r2SCAN predicts that HfTiCoIn (P4mm) (uniaxially strained by +2% along [110]) has a density of states within about 0.2 eV of the Fermi energy of 0.799 states/eV per atom, an average Fermi velocity of 2.457 10⁵ m/s, a spin polarization around the Fermi energy of 17.81 % and a maximum local spin moment of 1.316 μ_B. r2SCAN gives KHfS$_2$ (R$\bar{3}$m) a density of states within about 0.2 eV of the Fermi energy of 0.367 states/eV per atom, an average Fermi velocity of 5.717 10⁵ m/s, a Hill shear modulus of 41.40 GPa, an aggregate Young's modulus Y (VRH) of 102.4 GPa, an elastic tensor component C$_{11}$ of 128.6 GPa and an elastic tensor component C$_{12}$ of 31.74 GPa. HSE06 predicts that WRh$_3$ (Pm$\bar{3}$m) has a density of states within about 0.2 eV of the Fermi energy of 0.510 states/eV per atom, an average Fermi velocity of 5.035 10⁵ m/s, a Hill shear modulus of 172.8 GPa, an aggregate Young's modulus Y (VRH) of 440.6 GPa, a relative energy E$_{rel}$ (reference: P63/mmc structure) of 48.20 meV/atom and a VRH Poisson's ratio of 0.275. r2SCAN gives BaZnSb$_2$ (P4/nmm) (biaxially strained by +2.4% in the (001) plane) (remark: doubtful) a density of states within about 0.2 eV of the Fermi energy of 0.124 states/eV per atom.